First-principles data

When Ni7GaAs2 (space group I4/mmm) (+2% biaxial strain in the (001) plane) is calculated with r²SCAN, the computed E$_{gap}$ is 0.0 eV.
When triclinic V$_{3}$Se$_{4}$ (space group P$\bar{1}$) (under uniaxial strain of +2.25% in the [100] direction) is calculated with r²SCAN (remark: doubtful), the magnetic moment is 0.0 μB/atom.
We ran PET-MAD-S 1.6 (machine-learned potential) on tetragonal Pb$_{2}$CdSSe$_{2}$ (space group I4mm) and found that its formation energy from the elements is -0.7 eV atom⁻¹.
We ran HSE06 on monoclinic BeGePSb (space group Cc) and found that its computed minimum direct band gap is 1.161 eV, its hole effective mass m$_{h}$* harmonically averaged over directions is 0.184 m₀, its isotropic shear modulus μ (Hill approximation) is 55.15 GPa, its VRH-averaged elastic modulus E is 132.5 GPa, its Poisson's ratio from the Hill-averaged bulk and shear moduli is 0.201 and its longitudinal sound velocity v$_{l}$ (polycrystalline) is 5.627 km s⁻¹.